First-principles data

crystal, symmetry, system, theory, remark, result
cubic C, Fd-3m, "Mn at a substitutional site, total spin moment of 2 μB in the +1 charge state and 1 μB in the 0 charge state", HISS, such values missed their lab check, "Franck–Condon relaxation energy in charge state +1 after a vertical transition from charge state 0 0.06 eV; Huang–Rhys factor S for relaxation in charge state +1 from the geometry of charge state 0 0.49; effective phonon energy ħΩ in charge state +1, along the +1/0 configuration coordinate 113 meV; Franck–Condon relaxation energy in charge state 0 after a vertical transition from charge state +1 0.06 eV; Huang–Rhys factor S for relaxation in charge state 0 from the geometry of charge state +1 0.49; effective phonon energy ħΩ in charge state 0, along the +1/0 configuration coordinate 116 meV"
wurtzite-type AlN with beryllium substituted on 16.7% and tin on 16.7% of the cation sites, -, "stress-free, one quasi-random Al32Be8Sn8N48 cell, uniform polarization reversal through the layered hexagonal structure", HSE06 on r2SCAN+rVV10 geometries, not checked against measurements, polarization switching barrier 290.6 meV per formula unit
an extra Ir atom in silicon-rich hydrogenated amorphous silicon nitride (SiN:H) with 13% H, -, mean over cells' lowest sites, r2SCAN+rVV10 on r2SCAN geometries, not checked against measurements; the glass is a bond-switching model; an electronic state is unsure, (+/0) donor level above the valence band 0.70 eV; (0/−) acceptor level above the valence band 1.05 eV
Si (Fd-3m) with Pb on 0.781% of the Si sites (3.9×10²⁰ cm⁻³), -, "periodic array of neutral dopants, at the undoped r2SCAN lattice, no spin-orbit coupling", r²SCAN, not checked against measurements, "rms electron–defect scattering matrix element of the dopant multiplied by supercell volume Ω, for q = 0.58 Å⁻¹ at 0.04 eV from the conduction band edge 28 eV Å³"
aluminium nitride, -, "complex of Ca at the Al position and Ca at the Al position (Ca_Al–Ca_Al), in its lowest form at each charge", r²SCAN, the spin is unsure; not checked against measurements, "lowest of the three principal elastic dipole components, charge +1, Fermi level pinned to the VBM (positive = lattice dilation) 28.8 eV; intermediate principal value of the elastic dipole tensor (positive = expansive) for charge state +1, Fermi level at the VBM 32.1 eV; most positive principal value of the elastic dipole tensor for charge state +1, Fermi level pinned at the VBM (positive for an expansive defect) 34.0 eV"
Bi/K co-doped perovskite SrZrO3 (1 Bi_Sr + 1 K_Sr per 8 f.u.), -, "lowest arrangement found, stress-free, space group P1, pseudocubic axes a ≤ b ≤ c, single domain at 0 K and fixed strain", r2SCAN+rVV10 with PBEsol's Born charges and ε∞, "this method missed its lab check; functionals give different space groups; the cell is polar, so this may be a frozen ferroelectric's response", lowest principal static dielectric constant 39.1; intermediate principal static relative permittivity 40.3; static relative permittivity ε_r (maximum principal value) 42.1
gas-phase formation of Si(CH3)2(NH2)2 and CH4 from Si(CH3)3(NH2) and NH3 by protonolysis, -, -, transition-state theory with Eckart tunneling on r2SCAN-D4//ωB97X-D3(BJ), the same calculation in ωB97M-V missed its lab check on rates, log₁₀ of the second-order rate constant (cm³ molecule⁻¹ s⁻¹) in the infinite-pressure limit at 100 °C -39.6; log₁₀ of the second-order rate constant (cm³ molecule⁻¹ s⁻¹) in the infinite-pressure limit at 200 °C -34.2; log₁₀ of the second-order rate constant (cm³ molecule⁻¹ s⁻¹) in the infinite-pressure limit at 300 °C -30.6; log₁₀ of the second-order rate constant (cm³ molecule⁻¹ s⁻¹) in the infinite-pressure limit at 400 °C -28.1
gallium mononitride, -, "complex of interstitial Be and B at the Ga position (Be_i–B_Ga), charge 0, C1 but nearly Cs symmetry, local vibrational mode: the 2nd highest of 13", r²SCAN, -, change in harmonic wavenumber when the defect's boron-11 atom is replaced by boron-10 31.0 cm^-1
"conversion of surface-bound cyclo[CH(O)CHCHCH2CHCH] to cyclo[CH(O)CHCHCHCHCH] by O adatoms, with OH* as co-product, on Rh(100)", -, -, RPBE//rev-vdW-DF2, not checked against measurements, reaction energy with each species adsorbed separately -0.39 eV
gas-phase addition reaction of MoOCl3 with BCl3 giving Mo(BCl2O)Cl4, -, -, PBE0-D3(BJ)//ωB97X-D3(BJ), not checked against measurements, "relative enthalpy of the transition state at 298 K, doublet path, step 2/2, versus separated reactants -23.7 kJ/mol"
β-Si3N4(10-10) surface terminated with 4.5 NH2 and 4.5 NH per nm², -, "band of the symmetric N-H stretch of hydrogen-bonded NH2 bonded to Si (6 modes per cell) at the reacting site before the step N-H* + HfCl4 → N-HfCl3* + HCl, 1.3 nm² cell", r2SCAN+rVV10, not checked against measurements, "integrated IR absorption intensity per cell, polarised along the surface normal 15 km/mol"
a shorted capacitor of polar (Pca21) Hf0.5Zr0.5O2 (111) between Pt(111) electrodes, -, "6 cation planes thick, ordered alloy, fcc Pt strained to fit the film, abrupt single-domain model, polarization counted from cubic fluorite, with 1/2 O added for each outermost cation at its top interface", PBEsol on r2SCAN+rVV10 geometries, not checked against measurements; an electrode reconstructed, ferroelectric modulation of the two-interface mean electron barrier (P↑ minus P↓) 0.28 eV; areal energy difference ΔE/A (polarised up minus polarised down) -0.57 J/m^2